NiAuAg6In4 (space group Cm), +2% biaxial strain in the (010) plane by PBEsol → D(E) averaged from about 0.4 eV below to about 0.4 eV above E_F 0.358 states/eV per atom, strain-induced change in total energy 5.360 meV/atom, ⟨σ_∥⟩ (tension positive) 2.356 GPa
ThMn2 (space group P63/mmc, #194), spin-unpolarized by AM05 → D(E) averaged from about 0.4 eV below to about 0.4 eV above E_F 1.877 states/eV per atom
AuInTe2 (space group I4/mcm, #140) by rSCAN → D(E) averaged from about 0.4 eV below to about 0.4 eV above E_F 0.519 states/eV per atom
Hf3V2S10 (space group P-3m1) by LDA → D(E) averaged from about 0.4 eV below to about 0.4 eV above E_F 0.370 states/eV per atom, spin polarization around the Fermi energy 64.01 %, largest atomic spin magnetic moment 1.086 μB
VZr (space group Pm-3m, #221), +2.4% uniaxial deformation along [001] by PBE+rVV10L → D(E) averaged from about 0.4 eV below to about 0.4 eV above E_F 1.141 states/eV per atom, largest atomic spin magnetic moment 1.949 μB, strain-induced change in total energy 2.772 meV/atom, uniaxial normal stress (compression negative) 1.971 GPa
La3TiAl2O9 (space group P4/mmm, #123) by SCAN → D(E) averaged from about 0.4 eV below to about 0.4 eV above E_F 0.159 states/eV per atom, spin polarization around the Fermi energy 45.43 %, largest atomic spin magnetic moment 0.564 μB
Ta4NbWCN5 (space group Pm, #6), uniaxial strain ∥ [010]: +2.25%, transverse dimensions constant by BLYP → D(E) averaged from about 0.4 eV below to about 0.4 eV above E_F 0.163 states/eV per atom
Lu2CoAl8 (space group P4/mmm, #123) by r²SCAN → D(E) averaged from about 0.4 eV below to about 0.4 eV above E_F 0.295 states/eV per atom
LaYB6C6 (space group R3m, #160), under biaxial strain of +2% in the (0001) plane by revPBE → D(E) averaged from about 0.4 eV below to about 0.4 eV above E_F 0.191 states/eV per atom
TiPdSi2 (space group Pmc21, #26), (010)-plane biaxial strain: +2%, cell clamped out of plane by PBE → D(E) averaged from about 0.4 eV below to about 0.4 eV above E_F 0.575 states/eV per atom, strain-induced change in total energy 10.46 meV/atom, ⟨σ_∥⟩ (tension positive) 5.461 GPa
HfGe (space group Cmcm, #63) by PBEsol → D(E) averaged from about 0.4 eV below to about 0.4 eV above E_F 0.354 states/eV per atom
Hf5N5O2 (space group C2/m, #12) by PBE → D(E) averaged from about 0.4 eV below to about 0.4 eV above E_F 0.110 states/eV per atom
Co3NiSiGe (space group Pm, #6) by revPBE → D(E) averaged from about 0.4 eV below to about 0.4 eV above E_F 0.855 states/eV per atom, spin polarization around the Fermi energy -31.32 %, largest atomic spin magnetic moment 0.801 μB
Hg4TeO7 (space group F-43m, #216) by r²SCAN → D(E) averaged from about 0.4 eV below to about 0.4 eV above E_F 0.212 states/eV per atom
WGeSi (space group Ibam, #72) by r²SCAN → D(E) averaged from about 0.4 eV below to about 0.4 eV above E_F 0.154 states/eV per atom
Ag2Se (space group Cmce, #64) by LDA → D(E) averaged from about 0.4 eV below to about 0.4 eV above E_F 0.114 states/eV per atom, G_H 12.26 GPa, VRH-averaged elastic modulus E 35.05 GPa, ΔE (vs. Cmcm phase) -4.59 meV/atom, Poisson's ratio ν_H in the Hill approximation 0.429, longitudinal acoustic velocity (polycrystalline average) 3.377 km s⁻¹
Hf3Nb3Al2C4 (space group P-3m1, #164), +1.5% uniaxial deformation along [0001] by WC → D(E) averaged from about 0.4 eV below to about 0.4 eV above E_F 0.317 states/eV per atom
Mo3ZrNb2N6 (space group P3m1) by PBEsol → D(E) averaged from about 0.4 eV below to about 0.4 eV above E_F 0.552 states/eV per atom
RuCo2Ni2Si10 (space group R3m, #160), -1.5% uniaxial deformation along [1-100] by PBE → D(E) averaged from about 0.4 eV below to about 0.4 eV above E_F 0.266 states/eV per atom
Ta2NbAl9 (space group Fmmm, #69), +1.6% uniaxial deformation along [001] by LAK → D(E) averaged from about 0.4 eV below to about 0.4 eV above E_F 0.148 states/eV per atom
Ta5MoN6 (space group P-6m2, #187), (0001)-plane biaxial strain: +2.4%, cell clamped out of plane by PBE → D(E) averaged from about 0.4 eV below to about 0.4 eV above E_F 0.177 states/eV per atom
CoNi3Si8 (space group Cmmm, #65) by MS2 → D(E) averaged from about 0.4 eV below to about 0.4 eV above E_F 0.174 states/eV per atom
ordered Sn0.5Ge0.5Si2As4 (space group Pm, #6) by PBE → D(E) averaged from about 0.4 eV below to about 0.4 eV above E_F 0.266 states/eV per atom
SnSi4C (space group Cm, #8), under biaxial strain of -2.25% in the (010) plane by PBEsol → D(E) averaged from about 0.4 eV below to about 0.4 eV above E_F 0.113 states/eV per atom